Cd$_2$SeTe (space group P3m1), Cl-for-Te substitution (Cl$_{\mathrm{Te}}$), 1 in every 9 substituted
functional: DFT (r2SCAN)
energy of substitution: 0.0 eV